First-principles data

uncovered (110) face of molybdenum, B atom (in B2H5; bonded to 3 H and B, and to 3 Mo of the surface) of reacted B2H6 (split into B2H5 (on Mo) and H (on Mo)), coverage 0.89 per nm²
functional: r²SCAN ΔSCF on r²SCAN+rVV10 geometries
remark: its lab check passed, but had no case like this; other products may be lower
B 1s binding energy (referenced to the Fermi level, calibrated to one measured line): 189.07 eV

amorphous In-Ga-Zn oxide (In:Ga:Zn = 4:2:3), Zn atom (bonded to 4 O at 1.91 to 2.00 Å) (the lower in coupling of 2 such), defect-free, quenched sample 3
functional: r²SCAN with semicore states
remark: such values missed their lab check; a learned potential made the glass; the sign means little, as η is near 1
C_Q(⁶⁷Zn): 13.3 MHz